First-principles data

rev-vdW-DF2 predicts that orthorhombic W (Ibam, no. 72) has a density of states within about 0.2 eV of the Fermi level of 0.982 states/eV per atom. BEEF-vdW predicts that hexagonal Ru3Al5 (P-6m2, no. 187) (remark: doubtful) has a density of states within about 0.2 eV of the Fermi level of 0.514 states/eV per atom. GGA-PBEsol gives ZrCdNAs (R-3m) (on the lattice of ThCdNAs) a density of states within about 0.2 eV of the Fermi level of 0.157 states/eV per atom. HSE06 hybrid DFT predicts that Hf2Al (P63/mmc) has a density of states within about 0.2 eV of the Fermi level of 0.633 states/eV per atom. GGA-PBEsol gives trigonal Ta2ZrWC2 (P3m1, no. 156) a density of states within about 0.2 eV of the Fermi level of 0.298 states/eV per atom, a shear modulus (Hill average) of 129.3 GPa, a Young's modulus (Hill average) of 330.4 GPa, an elastic constant C11 of 477.6 GPa, an elastic constant C12 of 116.4 GPa and an elastic constant C13 of 140.8 GPa. GGA-PBEsol gives PdPtSe2 (Pmmm) (on the lattice of PdPtS2) a density of states within about 0.2 eV of the Fermi level of 0.066 states/eV per atom. HSE06 hybrid DFT predicts that VTi2SiC4 (P3m1) has a density of states within about 0.2 eV of the Fermi level of 0.198 states/eV per atom, a shear modulus (Hill average) of 72.11 GPa, a Young's modulus (Hill average) of 193.2 GPa, an elastic constant C11 of 335.6 GPa, an elastic constant C12 of 140.3 GPa and an elastic constant C13 of 128.9 GPa. r2SCAN meta-GGA predicts that orthorhombic TiV6Ga (Amm2, no. 38) (lattice parameters set to TiNb6Ga values) has a density of states within about 0.2 eV of the Fermi level of 1.420 states/eV per atom. BEEF-vdW predicts that orthorhombic HfSiC2 (Pmn21, no. 31) has a density of states within about 0.2 eV of the Fermi level of 0.166 states/eV per atom. HSE06 hybrid DFT predicts that tetragonal TaVRu2 (P4/mmm, no. 123) has a density of states within about 0.2 eV of the Fermi level of 1.088 states/eV per atom and a mean Fermi velocity of 4.149 10⁵ m/s. r2SCAN meta-GGA predicts that tetragonal Y4Ir2AgAuC2 (I4/mmm, no. 139) has a density of states within about 0.2 eV of the Fermi level of 0.275 states/eV per atom. DFT-LDA gives trigonal Cu2Ga2Ge (P-3m1, no. 164) (lattice parameters set to Rh2Ga2Ge values) a density of states within about 0.2 eV of the Fermi level of 0.340 states/eV per atom. GGA-PBEsol gives rhombohedral LaCu3 (R-3m, no. 166) a density of states within about 0.2 eV of the Fermi level of 0.618 states/eV per atom, a mean Fermi velocity of 4.249 10⁵ m/s, a shear modulus (Hill average) of 30.32 GPa, a Young's modulus (Hill average) of 81.39 GPa, an elastic constant C11 of 155.1 GPa and an elastic constant C12 of 69.62 GPa. r2SCAN meta-GGA predicts that orthorhombic TiIr (Cmcm, no. 63) has a density of states within about 0.2 eV of the Fermi level of 0.773 states/eV per atom. HSE06 hybrid DFT gives ZrV3In2C2 (P3m1) a density of states within about 0.2 eV of the Fermi level of 0.427 states/eV per atom. HSE06 hybrid DFT gives Mo3Co (Cmmm) a density of states within about 0.2 eV of the Fermi level of 0.469 states/eV per atom and a mean Fermi velocity of 6.333 10⁵ m/s. HISS predicts that Zr2MgIn (I4/mmm) has a density of states within about 0.2 eV of the Fermi level of 0.702 states/eV per atom and a mean Fermi velocity of 4.651 10⁵ m/s. r2SCAN meta-GGA gives LaY3Sb2Se2 (Pm) (-0.5% biaxial strain in the (100) plane) a density of states within about 0.2 eV of the Fermi level of 0.398 states/eV per atom, an energy relative to the unstrained cell of 0.458 meV/atom and a mean in-plane stress, positive in tension of -0.513 GPa. DFT-LDA predicts that rhombohedral CuAl4 (R-3m, no. 166) has a density of states within about 0.2 eV of the Fermi level of 0.377 states/eV per atom. MS2 predicts that orthorhombic IrRh2 (Immm, no. 71) has a density of states within about 0.2 eV of the Fermi level of 1.057 states/eV per atom and a mean Fermi velocity of 5.060 10⁵ m/s. DFT-LDA predicts that orthorhombic Cu3Zn2Al (Cmmm, no. 65) has a density of states within about 0.2 eV of the Fermi level of 0.203 states/eV per atom. WC predicts that Sc4Co (I4/m) (+1% biaxial strain in the (100) plane) has a density of states within about 0.2 eV of the Fermi level of 1.251 states/eV per atom. GGA-PBEsol gives tetragonal WPtCu (I4mm, no. 107) a density of states within about 0.2 eV of the Fermi level of 0.482 states/eV per atom, a mean Fermi velocity of 4.759 10⁵ m/s, a shear modulus (Hill average) of 122.0 GPa, a Young's modulus (Hill average) of 316.2 GPa, an elastic constant C11 of 484.7 GPa and an elastic constant C12 of 131.3 GPa. r2SCAN+rVV10 predicts that tetragonal Ag2CoAl3 (P4/mmm, no. 123) (lattice parameters set to Ir2CoAl3 values) has a density of states within about 0.2 eV of the Fermi level of 0.399 states/eV per atom. GGA-PBEsol predicts that tetragonal LaRh2Zn2B (P4/mmm, no. 123) has a density of states within about 0.2 eV of the Fermi level of 0.327 states/eV per atom, a shear modulus (Hill average) of 83.80 GPa, a Young's modulus (Hill average) of 209.5 GPa, an elastic constant C11 of 317.3 GPa, an elastic constant C12 of 81.68 GPa and an elastic constant C13 of 65.00 GPa. LAK gives hexagonal BaPt3Ge2 (P6/mmm, no. 191) (remark: doubtful) a density of states within about 0.2 eV of the Fermi level of 0.520 states/eV per atom. WC predicts that tetragonal NiAgCu2 (I-4m2, no. 119) has a density of states within about 0.2 eV of the Fermi level of 0.477 states/eV per atom and a mean Fermi velocity of 5.759 10⁵ m/s. r2SCAN meta-GGA gives orthorhombic W3Rh5 (Amm2, no. 38) (at p = 6 GPa) a density of states within about 0.2 eV of the Fermi level of 0.748 states/eV per atom. DFT-LDA predicts that cubic Ta3Ir (Pm-3n, no. 223) has a density of states within about 0.2 eV of the Fermi level of 0.454 states/eV per atom. DFT-LDA predicts that ScCu4Au (F-43m) has a density of states within about 0.2 eV of the Fermi level of 0.561 states/eV per atom. HSE06 hybrid DFT gives hexagonal FeNiP (P-62m, no. 189) (shear strain of +3.6% between the [11-20] and [0001] directions) a density of states within about 0.2 eV of the Fermi level of 0.208 states/eV per atom, a spin polarisation near the Fermi level of 40.73 % and a largest spin moment on one atom of 3.210 μB. r2SCAN+D3(BJ) predicts that HfTa2N (P4/nmm) (at 4 GPa) has a density of states within about 0.2 eV of the Fermi level of 0.610 states/eV per atom.